formula & system & method & remark & result \\
\hline
an O vacancy holding one H in amorphous In-W-Zn oxide (In:W:Zn = 3:1:2) & mean over sites & HSE06 (relaxed in HSE06) & a learned potential made the glass; not checked against measurements; the RPA puts such levels lower in energy; single trapped electrons weren't searched, and may be lower in hybrids; at some sites another trap is over 1 eV lower & transition level below conduction band (+1/-1) -0.12 eV; transition level below conduction band (+1/-1, after any downhill hop at each charge) -0.32 eV \\
chlorine substituting for oxygen in amorphous InGaZnO₄ generated with a cooling rate of 270 K/ps & at an O site originally bonded to Zn at 1.87 Å, Zn at 1.98 Å, In at 2.08 Å, In at 2.22 Å & DD-PBE0 & a learned potential made the glass; not checked against measurements; one site in one model; one of its charges may have a lower form; includes a lasting rearrangement of the glass & transition level below conduction band (+1/-1) -0.28 eV \\
interstitial hydrogen in amorphous indium tin zinc oxide (In:Sn:Zn = 4:1:1) & mean over samples & HSE06 (relaxed in HSE06) & a learned potential made the glass; not checked against measurements; the RPA puts such levels lower in energy; some of its traps are shallow in r2SCAN, and may ionise in a larger cell & transition level below conduction band (+1/-1, between each charge's most stable site) -0.95 eV \\
nitrogen incorporated in place of oxygen in an amorphous oxide of In, Ga and Zn in the atomic ratio 1:4:1 & at an O site originally bonded to Ga at 1.85 Å, Ga at 1.91 Å, Ga at 2.01 Å & HSE06 (relaxed in HSE06) & a learned potential made the glass; not checked against measurements, and a related check on crystals missed; one site in one model; includes a lasting rearrangement of the glass & transition level below conduction band (0/-1) 1.22 eV; transition level above valence band (+1/-1) 2.00 eV; transition level above valence band (0/-1) 1.57 eV \\
O at an interstitial site in amorphous Ga-Zn oxide (Ga:Zn = 2:1 at. ratio) & at a site where it rests at charge 0 as a peroxide ion, with O bonded to Ga at 1.95 Å, Zn at 2.03 Å, Ga at 2.03 Å, and O bonded to Ga at 1.99 Å, Zn at 2.22 Å & HISS & a learned potential made the glass; not checked against measurements, and a related check on crystals missed; one site in one model; includes a lasting rearrangement of the glass & transition level below conduction band (0/-2) 2.30 eV; transition level above valence band (0/-2) 1.82 eV \\
O at an interstitial site in amorphous Ga-Zn oxide (Ga:Zn = 1:2 at. ratio) & at a site where it rests at charge 0 as a peroxide ion, with O bonded to Zn at 1.96 Å, Ga at 1.98 Å, and O bonded to Ga at 1.89 Å, Zn at 2.08 Å & HISS & a learned potential made the glass; not checked against measurements, and a related check on crystals missed; a single hole may be bound too weakly; one site in one model & transition level below conduction band (0/-1) 1.79 eV; transition level below conduction band (-1/-2) 2.43 eV; transition level above valence band (0/-1) 1.87 eV; transition level above valence band (-1/-2) 1.23 eV \\
interstitial H in amorphous In-Mg oxide (In:Mg = 5:1) & 145-atom sample no. 3 & HSE06 (relaxed in HSE06) & a learned potential made the glass; not checked against measurements; the RPA puts such levels lower in energy & transition level below conduction band (+1/-1, between each charge's most stable site, counting only the hydride at -1) -1.29 eV; transition level below conduction band (+1/-1, between each charge's most stable site) -1.01 eV \\
interstitial H in amorphous In-Si oxide (In:Si = 14:1) & mean over sites & HISS & a learned potential made the glass; not checked against measurements; some of its traps are shallow in r2SCAN, and may ionise in a larger cell & transition level below conduction band (+1/-1) -0.92 eV; transition level below conduction band (+1/-1, after any downhill hop at each charge) -0.90 eV \\